Within HSE06, SnTa2 [I4/mmm] is found to have a DOS within ~0.2 eV of E_F of 0.319 states/eV per atom and an average Fermi velocity of 6.393 10⁵ m/s.